[PBEsol on r²SCAN geometries] W on Hf's site in amorphous Hf41Si11N48, mean over sites (remark: not checked against measurements; a learned potential made the glass; the electronic state varies in some hops; sites were chosen for an easy hop of the host's atom): barrier to jump into a neighbouring Hf vacancy = 1.71 eV, vacancy-hop activation energy relative to Hf self-diffusion (migration barrier difference minus binding energy) = 0.19 eV
[r2SCAN meta-GGA] substitutional Al on the Hf site in amorphous Hf41Si11N48, unweighted average over sites (remark: not checked against measurements; a learned potential made the glass; some hops end in hardly any well; sites were chosen for an easy hop of the host's atom): barrier to jump into a neighbouring Hf vacancy = 0.63 eV